Calculated properties

compound  method  remark  diffusion barrier of the Mg_MoV_Mo pair along [001] [eV]  diffusion barrier of the Mg_MoV_Mo pair along [1-30] [eV]
diffusion of Mg atoms along the Σ5 (310) symmetric tilt grain boundary ([001] tilt axis) in bcc Mo  r²SCAN  this method missed its lab check  2.18  2.28